[PBEsol] B6Nb2Sc (#191): elastic stiffness coefficient c33 = 451.2 GPa, elastic stiffness coefficient c44 = 261.4 GPa, Poisson's ratio (Voigt–Reuss–Hill average) = 0.160, polycrystalline P-wave velocity = 9.960 km/s, speed of sound (shear waves, polycrystal) = 6.336 km/s, Debye temperature (elastic) = 990.2 K
[PBEsol] Ti3In3Al2 (P-62m): elastic stiffness coefficient c33 = 182.5 GPa, elastic stiffness coefficient c44 = 95.17 GPa, Poisson's ratio (Voigt–Reuss–Hill average) = 0.225, polycrystalline P-wave velocity = 5.542 km/s, speed of sound (shear waves, polycrystal) = 3.302 km/s, Debye temperature (elastic) = 414.4 K
[PBEsol] Ca4AsPO (I4mm): elastic stiffness coefficient c33 = 109.2 GPa, elastic stiffness coefficient c44 = 39.78 GPa, Poisson's ratio (Voigt–Reuss–Hill average) = 0.214, polycrystalline P-wave velocity = 6.253 km/s, speed of sound (shear waves, polycrystal) = 3.774 km/s, Debye temperature (elastic) = 446.0 K
[PBEsol] CaCuNiSi (#187): elastic stiffness coefficient c33 = 111.4 GPa, elastic stiffness coefficient c44 = 22.52 GPa, Poisson's ratio (Voigt–Reuss–Hill average) = 0.281, polycrystalline P-wave velocity = 5.409 km/s, speed of sound (shear waves, polycrystal) = 2.987 km/s, Debye temperature (elastic) = 386.0 K
[PBEsol] BaSrTe2O8 (R-3): elastic stiffness coefficient c33 = 40.79 GPa, elastic stiffness coefficient c44 = 28.40 GPa, Poisson's ratio (Voigt–Reuss–Hill average) = 0.359, polycrystalline P-wave velocity = 3.354 km/s, speed of sound (shear waves, polycrystal) = 1.573 km/s, Debye temperature (elastic) = 206.1 K
[PBEsol] BaCdOS (#186): elastic stiffness coefficient c33 = 64.14 GPa, elastic stiffness coefficient c44 = 24.23 GPa, Poisson's ratio (Voigt–Reuss–Hill average) = 0.328, polycrystalline P-wave velocity = 4.012 km/s, speed of sound (shear waves, polycrystal) = 2.028 km/s, Debye temperature (elastic) = 237.5 K
[PBEsol] AlGeNi (#129): elastic stiffness coefficient c33 = 289.2 GPa, elastic stiffness coefficient c44 = 57.43 GPa, free-carrier plasma energy averaged over all directions = 5.234 eV, ab-plane unscreened plasma frequency = 5.690 eV, free-carrier plasma energy in the c direction = 4.174 eV, direction-averaged ρλ = 12.15 10⁻¹⁶ Ω m²
[PBEsol] AlNb3W2 (#123): elastic stiffness coefficient c33 = 304.1 GPa, elastic stiffness coefficient c44 = 75.23 GPa, free-carrier plasma energy averaged over all directions = 3.869 eV, ab-plane unscreened plasma frequency = 3.896 eV, free-carrier plasma energy in the c direction = 3.814 eV, direction-averaged ρλ = 14.06 10⁻¹⁶ Ω m²
[HSE06] AlPt6Ta (#123): elastic stiffness coefficient c33 = 364.6 GPa, elastic stiffness coefficient c44 = 135.1 GPa, Poisson's ratio (Voigt–Reuss–Hill average) = 0.315, polycrystalline P-wave velocity = 4.658 km/s, speed of sound (shear waves, polycrystal) = 2.422 km/s, Debye temperature (elastic) = 326.4 K
[PBEsol] AlCu4ZnZr2 (#164): elastic stiffness coefficient c33 = 251.1 GPa, elastic stiffness coefficient c44 = 53.30 GPa, Poisson's ratio (Voigt–Reuss–Hill average) = 0.304, polycrystalline P-wave velocity = 5.506 km/s, speed of sound (shear waves, polycrystal) = 2.922 km/s, Debye temperature (elastic) = 395.1 K
[PBEsol+U+D4] BaCaOS (#186): elastic stiffness coefficient c33 = 66.38 GPa, elastic stiffness coefficient c44 = 24.91 GPa, Poisson's ratio (Voigt–Reuss–Hill average) = 0.343, polycrystalline P-wave velocity = 4.593 km/s, speed of sound (shear waves, polycrystal) = 2.243 km/s, Debye temperature (elastic) = 257.5 K
[PBEsol] CuGa4InY (#123): elastic stiffness coefficient c33 = 143.4 GPa, elastic stiffness coefficient c44 = 20.91 GPa, Poisson's ratio (Voigt–Reuss–Hill average) = 0.329, polycrystalline P-wave velocity = 4.105 km/s, speed of sound (shear waves, polycrystal) = 2.074 km/s, Debye temperature (elastic) = 261.8 K